DFT results

MnTi3N4 (space group P4/mmm) by DFT-r2SCAN => volume per atom 9.5 Å³ per atom
Y4V3SiO16 (space group Cm) by r²SCAN+U (remark: the magnetic order is undecided) => largest local moment 0.19 μB, volume magnetization μ0M 0.04 T, absolute value of the spin polarization at EF 99 %, energy of the lowest non-ferromagnetic order relative to the ferromagnetic state 0.0 meV per magnetic atom
Ca4AgAsSe2 (space group I4/mmm) by r²SCAN+rVV10 => modulus of rigidity 28 GPa, modulus of elasticity 69 GPa
YAl3C3 (space group P63/mmc) by DFT-HSE06 => calculated energy band gap 0.60 eV
SrY2Te4 (space group P2/m) by r²SCAN+rVV10 => modulus of rigidity 22 GPa, modulus of elasticity 55 GPa
HoPdGa2 (space group Cmcm), (021) facet by DFT-r2SCAN => work function φ 3.61 eV
V2GaN (space group P63/mmc) by DFT-r2SCAN => enthalpy of formation -0.86 eV atom⁻¹
PbTcO3 (space group Imma) by DFT-HSE06 => calculated energy band gap 2.49 eV
Na8Al6HSi6O26Br (space group P1), (110) facet by DFT-r2SCAN => E_surf 1.18 J m-2
marshite (copper iodide) by r²SCAN+rVV10 (remark: with spin-orbit coupling) => decomposition energy (negative if stable) 34 meV per atom
LiBaAgGeS4 (space group P-421m) by DFT-HSE06 => calculated Eg^dir 2.71 eV, calculated electronic band gap Eg with SOC included 2.71 eV
Cr2B3 (space group Cmcm) by r²SCAN, with faces that a learned potential relaxed and DFT didn't => E_f (5 nm NP, from slabs relaxed by MLIP, not DFT) -0.196 eV atom⁻¹
Co3Ir7 (space group C2/m) by DFT-r2SCAN => magnetic moment per atom 0.00 μ_B/atom
IrCu3 (space group Pnma) by DFT-r2SCAN => enthalpy of formation 0.03 eV atom⁻¹
Y2NF3 (space group I-42d) by r²SCAN+U ΔSCF, scaled to measurement => estimated lowest 4f→5d absorption energy of Ce³⁺ 3.13 eV
Sc2Ta2W3Re2 (space group I4/mmm) by DFT-r2SCAN => volume per atom 17.6 Å³ per atom
ThIr (space group Cmcm) by DFT-r2SCAN => magnetic moment per atom 0.00 μ_B/atom
4Hb-tantalum(IV) sulfide by r²SCAN+rVV10 => density 7.01 g/cc, decomposition energy (negative if stable) -8 meV per atom, total DOS at the Fermi energy 0.41 per eV per atom; vs measured: TaS2 (hexagonal): density 6.86 g/cm³ (298 K)
niobium(V) oxide (Nb2O5) (space group C2/c) by the study of doping limits (r²SCAN, against HSE06's band edges) => p-type dopability limit above the valence band edge 1.69 eV
LiTiTa3N5 (space group Pmm2), dilute O impurity by DFT-r2SCAN => heat of solution of oxygen on the nitrogen sublattice -5.38 eV, solution energy of O on the N site at saturation -0.32 eV, change in supercell volume on replacing one nitrogen atom with oxygen -0.4 Å3
NaGaGeO4 (space group I-4), (100) facet by DFT-r2SCAN => E_vac − E_VBM 7.21 eV
ordered Mg0.8Cd0.2O (space group I4/m) by a search for surface states (r²SCAN) (remark: may differ on a face or cut of like energy) => calculated total extent of surface states into the band gap 0.52 eV, calculated intrusion of filled surface bands into the bulk gap 0.00 eV, calculated energy depth to which empty surface states extend into the bandgap 0.52 eV
Mn4Ir5Au3Al2 (space group P4mm) by DFT-r2SCAN => density 14.69 g/cc, decomposition energy (negative if stable) 77 meV per atom, cohesive energy per atom 5.21 eV atom⁻¹, total DOS at the Fermi energy 0.47 per eV per atom
Pd2Pt3 (space group R-3m) by DFT-r2SCAN => enthalpy of formation -0.01 eV atom⁻¹
wurtzite zinc(II) oxide (space group P63mc) by DFT-HSE06 => enthalpy of formation -1.54 eV atom⁻¹; vs measured: formation enthalpy -348.28 kJ/mol (zincite, 298 K)
Cu4Mg7PtAl4Se16 (space group P-4) by DFT-r2SCAN => density 4.36 g/cc, decomposition energy (negative if stable) 81 meV per atom, cohesive energy per atom 3.72 eV atom⁻¹
Li3Hf9Ni3Pd5PtAl3Sn6 (space group Cm), neutral missing Ni atom (v_Ni), nickel chemical potential at its upper limit by DFT-r2SCAN => defect formation enthalpy ΔHf 2.74 eV
KZr3N4 (space group R-3m) by r²SCAN+rVV10 => volume per atom 13.6 Å³ per atom
Zn16Sn8Si8BiP31 (space group P1) by r²SCANh => enthalpy of formation -0.32 eV atom⁻¹
Mo6Os (space group C2/m) by DFT-r2SCAN => magnetic moment per atom 0.00 μ_B/atom
Sc6Zr2C7 (space group Fm-3m) by DFT-HSE06 => calculated energy band gap 0.00 eV
CuSc7O12 (space group R3) by DFT-r2SCAN (remark: the magnetic order is undecided) => largest local moment 1.01 μB, volume magnetization μ0M 0.10 T, energy of the lowest non-ferromagnetic order relative to the ferromagnetic state 0.0 meV per magnetic atom